Compound  Space group  Theory  ΔHf [eV atom⁻¹]
Na2BaSi4  Ima2  r2SCAN meta-GGA  -0.2
TiMn2Pt8  C2/m  r2SCAN meta-GGA  -0.6
CsFePuS3  P2_1/m  r2SCAN+rVV10  -1.5
Ca2MnPt3Ge4  P-4m2  r2SCAN meta-GGA  -0.8
Ca2Rh3IrGa4  P-4m2  r2SCAN meta-GGA  -0.7
Co2As2O7  P-1  r2SCAN+U  -1.4
NaOsBr5  C2/c  r2SCAN+rVV10  -0.6
LaSiF7  P21/m  r2SCAN meta-GGA  -3.9
CaNi2Zn9  I4_1/amd  r2SCAN meta-GGA  -0.2
Ir5BeGa4  P4/mmm  r2SCAN meta-GGA  -0.5
La4Ag2S  C2/m  r2SCAN meta-GGA  -0.8
La4Al13  C2/m  r2SCAN meta-GGA  -0.4